1. Ga4NP2Sb (P3m1, No. 156), uniaxial strain ∥ [1-100]: -2%: hybrid DFT (HSE06) atomic volume 20 Å³/atom
2. Zn2Si (Fm-3m, No. 225), (001)-plane biaxial strain: -1%: DFT (LDA) atomic volume 16 Å³/atom
3. ZrTi3C4 (Cmmm, No. 65): MACE-MPA-0 (machine-learned potential) atomic volume 11 Å³/atom
4. La3SbTe2 (Immm, No. 71): DFT (PBEsol) atomic volume 33 Å³/atom